{"formula": "bare monoclinic ZrO2(-111)", "case": "surface Zr atom (bonded to 6 O, and to C of the adsorbate; 1.3 Å below the adsorbate-free surface's top heavy atom; one of 3 alike) beside intact adsorbed MgCp2, coverage 0.75 per nm²", "xc": "r2SCAN+rVV10", "remark": "partly dissociated, with a bond stretched by over 18%", "minimum bond distance r_min(Zr–O) [Å]": 2.08, "maximum bond distance r_max(Zr–O) [Å]": 2.27, "substrate–adsorbate bond distance d(Zr–C) [Å]": 2.61}